Formula & Symmetry & System & Theory & Remark & Result \\
\hline
InGaZnO4 & P2/m & N on O's site next to a vacancy of In, Ga and Zn ordered in rows, charge -1, spin 1/2, on the In site with 6 O at a mean 2.19 Å and the O site with 1 Ga and 3 In at a mean 2.15 Å, about C1 symmetry, nucleus: N with 1 O at 1.35 Å, 1 Ga at 2.00 Å and 1 In at 2.23 Å, part of the defect and with the most spin & DD-PBE0 on HSE06 geometries & this charge is never the stable one & isotropic ¹⁴N hyperfine coupling a 35.6 MHz; axial ¹⁴N hyperfine coupling b (A∥ = a + 2b) 35.9 MHz; net spin on the atom (in its Voronoi cell) 0.697 electrons \\
freestanding HfO2 membrane with (110) faces and 12 cation layers, derived from the tetragonal P42/nmc polymorph & - & indices in the a, b, c = 3.6, 3.6, 5.2 Å setting, adsorbate-free & r2SCAN+rVV10 & not checked against measurements; it may have no barrier to the lower form; only metastable & mean bond length of O bound to 4 cations (at the surface) 2.23 Å; mean Bader charge of O bound to 4 cations (at the surface) -1.35 e \\
(0001) face of alpha-quartz SiO2 bearing 9.7 fluorine atoms per square nanometer & - & etch step (*O)SiF3 + *Si-F → *O-*Si + SiF4(g) (SiF4 leaving, with a neighbour's F; once the site has reacted with 1 HF), cell area 1.44 nm² & rev-vdW-DF2//r2SCAN+rVV10 & not checked against measurements & reaction energy (to the adsorbed products, before desorption) 2.11 eV \\
wurtzite GaN & P63mc & interstitial Mo, charge +1, spin 1/2, about C3v symmetry, nucleus: Ga with 4 N at 1.93 to 1.96 Å, 3.85 Å from the atom with the most spin, mean of 3 alike & HSE06 & - & quadrupole coupling eQVzz/h of ⁶⁹Ga 6.66 MHz; field-gradient asymmetry η 0.31; net spin on the atom (in its Voronoi cell) 0.002 electrons; net s spin on the atom (in its PAW sphere) 0.001 electrons; net p spin on the atom (in its PAW sphere) 0.001 electrons \\
otherwise H-terminated 4H-SiC(0001) with bilayer steps & - & reaction SiH3CH3(g) → SiH2CH3* + H* (dissociative adsorption) at two neighbouring atoms of a step's edge (bare C and bare C), 2.62 nm² supercell & HSE06-D3(BJ)//r2SCAN+rVV10 & not checked against measurements & adsorption energy before reaction (negative if bound) -0.39 eV; reaction energy (from the separated reactants to the product) -4.21 eV \\
MgO & - & nearest-neighbor B_Mg–Ti_Mg pair, charge +2, spin 1/2, about C1 symmetry, nucleus: Mg with 6 O at 2.07 to 2.24 Å, 2.94 Å from the atom with the most spin & PBEsol on HSE06 geometries & the isotropic part lacks core polarization & isotropic ²⁵Mg hyperfine coupling a -1.23 MHz; axial ²⁵Mg hyperfine coupling b (A∥ = a + 2b) -0.18 MHz \\
bare hexagonal La2O3(0001) & - & O atom (in OH; bonded to H, and to 2 La of the surface; accepting an H bond from O) of reacted H2O2 (split into 2 × OH (on La)), coverage 0.83 per nm² & r2SCAN on r2SCAN+rVV10 geometries & other products may be lower & Bader charge of O (ground state) -1.34 e \\
germanium and cerium co-doped Hf0.5Zr0.5O2, monoclinic P21/c polymorph, 6.25% and 6.25% of cation sites respectively & - & fully relaxed, single Hf14Zr14Ge2Ce2O64 SQS & PBEsol & not checked against measurements & mean optical permittivity 5.25 \\
Si2N2O & Cmc2_1 & nearest-neighbor F_O–O_N pair, charge state +1, total spin 1/2, approximate point group C1 & DD-PBE0 on HSE06 geometries & this charge is never the stable one & net spin on all the F atoms 0.12 electrons; net spin on all the N atoms 0.13 electrons; net spin on all the O atoms 0.15 electrons; net spin on all the Si atoms 0.60 electrons \\
Ru & P63/mmc & adsorbed atomic Br on the (0001) surface, unreconstructed, with the A step (close-packed, with a square microfacet), on the vicinal (01-19) surface with terraces 10.5 Å wide on average, between A and B steps in turn, one Br per 8.1 Å of step, with Br in the terrace's middle, in an hcp hollow, bonded to 3 Ru of the terrace & RPBE on rescaled PBEsol geometries & not checked against measurements & energy relative to its best terrace site 0.08 eV \\
bixbyite In2O3 & - & nearest-neighbor Hf_In–Mg_In pair, charge-state-specific ground-state geometry & DD-r2SCAN & not checked against measurements & lowest principal value of the elastic dipole (positive if it expands the crystal) (charge 0) -7.0 eV; middle principal value of the elastic dipole (positive if it expands the crystal) (charge 0) -6.4 eV; highest principal value of the elastic dipole (positive if it expands the crystal) (charge 0) -5.8 eV \\
N dangling bond (backed by three Ga) near the interface of HfO2 on GaN(0001) & - & 1.3 Å deep in GaN, interface 2, N-face (000-1) GaN/HfO2 & HSE06 & one site in one model; shallow levels aren't counted & stable charge with the Fermi level at the VBM of GaN 0.00 e \\